DFT results

formula & symmetry & theory & result \\
\hline
Ti5AlTe2 & I4/mcm & DFT (r2SCAN) & ρ × λ (worst axis) 23.2 ×10⁻¹⁶ Ω m²; spin polarization of the current 11 % \\
Cs$_2$LiAcBr$_6$ & P2$_1$/c, #14 & r2SCAN+rVV10 & band center ε_4p − E$_{VBM}$ of occupied Br states -0.91 eV \\
Zr$_5$AgSb$_3$ & P6$_3$/mcm, #193 & DFT (r2SCAN) & density of states at the Fermi energy 0.49 per eV per atom \\
ScP$_2$O$_7$ & P2$_1$, #4 & DFT (r2SCAN) & elastic modulus c$_{46}$ -11.7 GPa \\
NaCuMnSe$_2$ & P3m1, #156 & DFT (r2SCAN) & ΔH$_f$ -0.85 eV atom⁻¹ \\
YSeCl & Pmmn, #59 & r2SCAN+rVV10 shifted to the HSE06 gap & direct absorption edge (α = 1 μm⁻¹) 3.83 eV; computed onset energy in excess of the band gap E$_g$ 0.66 eV; direct absorption edge (α = 10 μm⁻¹) 3.99 eV; α at 589 nm (direct transitions only) 0.00 per μm; theoretical maximum power conversion efficiency of a 0.5 μm thick solar cell from direct absorption 0.3 % \\
BiCuF$_6$ & C2/m, #12 & r2SCAN+U+rVV10 & V/N 12.2 Å³ per atom \\
AgAsSe$_2$ & R$\bar{3}$m, #166 & GW (G0W0 from HSE06) & quasiparticle weight at the valence band maximum 0.78; CBM quasiparticle weight Z 0.79 \\
BaSiH$_6$ & R$\bar{3}$m, #166 & DFT (r2SCAN) & effective mass of electrons 0.44 m_e \\
Li$_2$BaP$_2$O$_7$ & C2/c, #15 & DFT (r2SCAN) & elastic modulus c$_{46}$ 2.1 GPa \\
Pd$_2$Se$_3$S & C2/m, #12 & r2SCAN+rVV10 & ΔH$_f$ -0.30 eV atom⁻¹ \\
Sc$_4$ZnAl$_3$ & R$\bar{3}$m, #166 & DFT (r2SCAN) & C$_{abs}$/V of a small sphere in water (400–700 nm) 15 μm²/μm³; C$_{abs}$/V of a small sphere in water (700–1350 nm) 2.8 μm²/μm³ \\
Cs$_2$CuMgCl$_5$ & Cmc2$_1$, #36 & r2SCAN+rVV10 & Cs 5p orbital occupancy per atom 6.0; band center ε_5p − E$_{VBM}$ of occupied Cs states -8.58 eV; Cu 3d orbital occupancy per atom 9.9; band center ε_3d − E$_{VBM}$ of occupied Cu states -0.72 eV; Cl 3p orbital occupancy per atom 5.7; band center ε_3p − E$_{VBM}$ of occupied Cl states -3.97 eV \\
C$_{20}$H$_{16}$CoN$_6$O$_{10}$ & P$\bar{1}$, #2 & r2SCAN+rVV10 & energy above the convex hull 165 meV per atom; cohesive energy E$_c$ 5.23 eV atom⁻¹; crystal density 1.90 g/cc \\
K$_6$ICl$_5$ & C2/m, #12 & r2SCAN+rVV10 & electron effective mass m$_e$* along the a direction 0.43 m_e; m$_e$* (⊥ ab) 0.43 m_e; electron mass parallel to the b-axis 0.44 m_e \\
Cs2AmTe3O12 & R-3m & r2SCAN shifted to the HSE06 gap & direct absorption edge (α = 1 μm⁻¹) 3.27 eV; computed onset energy in excess of the band gap E$_g$ 0.05 eV; direct absorption edge (α = 10 μm⁻¹) 4.48 eV; α at 589 nm (direct transitions only) 0.00 per μm; theoretical maximum power conversion efficiency of a 0.5 μm thick solar cell from direct absorption 2.1 % \\
Zr$_3$NbBi & C2/m, #12 & DFT (r2SCAN) & Zr 4d orbital occupancy per atom 3.0; DOS-weighted average of E − E$_F$ over occupied Zr 4d states -1.56 eV; Nb 4d orbital occupancy per atom 4.3; DOS-weighted average of E − E$_F$ over occupied Nb 4d states -1.53 eV; Bi 6s orbital occupancy per atom 1.6; DOS-weighted average of E − E$_F$ over occupied Bi 6s states -11.49 eV \\
ScZnIn & Imm2 & DFT (r2SCAN) & unscreened plasma frequency 3.52 eV; rms Fermi velocity ⟨v_F²⟩^(1/2) 4.45 ×10⁵ m/s; product of resistivity and mean free path 19.0 ×10⁻¹⁶ Ω m²; lowest plasma frequency ω$_p$ 3.14 eV; largest principal plasma frequency 3.74 eV; product of resistivity and electron mean free path along the most favourable axis 17.6 ×10⁻¹⁶ Ω m² \\
Zn2GaTe4 & I-42m & r2SCAN+rVV10 & DOS-weighted average of E − E$_F$ over occupied Te 5s states -10.78 eV; Te 5p orbital occupancy per atom 4.6; DOS-weighted average of E − E$_F$ over occupied Te 5p states -2.14 eV \\
Sr$_2$LaInSe$_4$ & P2/m, #10 & r2SCAN+rVV10 & In quadrupolar coupling magnitude 12.8 MHz; In NQR frequency ν$_{NQR}$ (highest line) 2.01 MHz \\
Ca$_2$PdGa & P2$_1$/m, #11 & DFT (r2SCAN) & principal component of the electric field gradient at the palladium site -6.64 ×10²¹ V/m²; Pd quadrupolar asymmetry parameter η$_Q$ 0.34; Pd quadrupolar coupling magnitude 106 MHz; Pd NQR frequency ν$_{NQR}$ (highest line) 31.1 MHz; principal component of the electric field gradient at the gallium site 3.41 ×10²¹ V/m²; Ga quadrupolar asymmetry parameter η$_Q$ 0.13 \\
SmCrGe3 & P63/mmc & DFT (r2SCAN) & average net Bader charge per Sm atom 1.58 e; average net Bader charge per Cr atom 0.67 e; average net Bader charge per Ge atom -0.75 e \\
La3Al4Si2 & C2/m & DFT (r2SCAN) & ε$_2$^inter(0.5 eV) 15; ε$_2$^inter(0.75 eV) 20; ε$_2$^inter(1 eV) 26; ε$_2$^inter(1.25 eV) 30; ε$_2$^inter(1.5 eV) 32; ε$_2$^inter(2 eV) 15 \\
SrCaBiSbO$_6$ & P222, #16 & r2SCAN shifted to the HSE06 gap & n$_∞$ 2.09; ion-clamped dielectric constant 4.35; n(589 nm) 2.16; optical birefringence (λ → ∞) 0.008; birefringence value (Δn) at λ = 589 nm 0.008; constringence 20 \\
YMnCrO6 & P-31c, No. 163 & r2SCAN+U & mean atoms-in-molecules (AIM) basin volume for Y 12.7 Å3; mean atoms-in-molecules (AIM) basin volume for Mn 6.4 Å3; mean atoms-in-molecules (AIM) basin volume for Cr 6.2 Å3; mean atoms-in-molecules (AIM) basin volume for O 12.6 Å3 \\
Hf$_3$Nb$_2$Sn$_3$ & P6$_3$/mcm, #193 & DFT (r2SCAN) & mean atoms-in-molecules (AIM) basin volume for Hf 18.4 Å3; mean atoms-in-molecules (AIM) basin volume for Nb 17.0 Å3; mean atoms-in-molecules (AIM) basin volume for Sn 25.8 Å3 \\
MoMn$_2$ & P6$_3$/mmc, #194 & DFT (r2SCAN) & bulk modulus 106 GPa \\
K2InGa3I6 & C2/m & r2SCAN+rVV10 & ΔH$_f$ -0.76 eV atom⁻¹ \\
MnCuZnGa & F-43m & DFT (r2SCAN) & orbital-resolved DOS at E$_F$ for Mn 3d (eV⁻¹ per Mn atom) 0.72; orbital-resolved DOS at E$_F$ for Cu 3d (eV⁻¹ per Cu atom) 0.11; orbital-resolved DOS at E$_F$ for Zn 3d (eV⁻¹ per Zn atom) 0.012; orbital-resolved DOS at E$_F$ for Ga 4s (eV⁻¹ per Ga atom) 0.046; orbital-resolved DOS at E$_F$ for Ga 4p (eV⁻¹ per Ga atom) 0.32 \\
InCrTeO$_6$ & P$\bar{3}$1c, #163 & r2SCAN with spin–orbit coupling & MCA constant 0.10 MJ/m³; magnetocrystalline anisotropy (MCA) 0.067 meV per magnetic atom \\
NdPdSb & P6$_3$/mmc, #194 & DFT (r2SCAN) & mean ε2 over 800–2500 nm (interband only, no Drude term) 15 \\
LaCoGeSi & P21/m & hybrid DFT (HSE06) & magnitude of the largest Co magnetic moment within atomic spheres 1.40 Bohr magnetons \\